DFT results

We ran r2SCAN meta-GGA on InBiSe2 [C2/m] and found that its volume is 30.9 Å³/atom.

When Sr2NiWO6 [I4/m] (+2% uniaxial strain along [001]) is calculated with r2SCAN meta-GGA, the net magnetic moment is 0.20 μB/atom.

We ran r2SCAN meta-GGA on ZrTi2Se5Te [P3m1] (+1.5% biaxial strain in the (0001) plane) (remark: doubtful: the average over energy may be far from the value at the Fermi level itself, and can even change the other way) and found that its density of states within about 0.2 eV of the Fermi level is 0.214 states/eV per atom.

We ran PET-MAD-S 1.6 (machine-learned potential) on Cu2Pd5Mg [I4/mmm] and found that its elastic constant C44 is 82.92 GPa, its Poisson's ratio (Hill average) is 0.357, its longitudinal speed of sound in a polycrystal is 4.485 km/s, its transverse speed of sound in a polycrystal is 2.117 km/s and its elastic Debye temperature is 292.8 K.

We ran BEEF-vdW on Ni3Ta4 [P6/mmm] and found that its formation energy is -0.19 eV/atom.

We ran PBEsol+DMFT on AlTiO3 [Pnma] (-3% uniaxial strain along [010]) and found that its largest lasting moment of a d shell in the paramagnet is 0.974 μB and its largest instantaneous moment of a d shell is 1.324 μB.

We ran r²SCAN+rVV10 on 1T-silicon ditelluride and found that its formation energy is 0.04 eV/atom.

We ran r²SCAN+rVV10 on C6N6O3 [P2_1] and found that its calculated band gap is 2.89 eV.

When ordered Ga0.75Al0.25P0.25As0.75 [P3m1] (+2% biaxial strain in the (10-10) plane) is calculated with DFT (PBEsol), the hole mass (harmonic mean over directions) is 0.124 m_e, the energy relative to the unstrained cell is 8.123 meV/atom and the mean in-plane stress, positive in tension is 2.970 GPa.

We ran AM05 on AgCr2S4 [Fd-3m] (spins parallel) and found that its largest spin moment on one atom is 2.777 μB.

We ran PET-MAD-S 1.6 (machine-learned potential) on PdAg2O2 [Immm] (+1% biaxial strain in the (010) plane) and found that its energy relative to the unstrained cell is 0.977 meV/atom and its mean in-plane stress, positive in tension is 1.140 GPa.

When InAg4Ba2Si3 [P-4m2] is calculated with r2SCAN meta-GGA, the volume is 23.0 Å³/atom.